Computed values

formula & space group & theory & bulk modulus [GPa] \\
\hline
Ge1 Mn2 Si1 Sr1 & Cmcm & r2SCAN & 64 \\
Ga1 Ni4 Sc4 Si3 & P2/m & PET-OMat-S (machine-learned potential) & 123 \\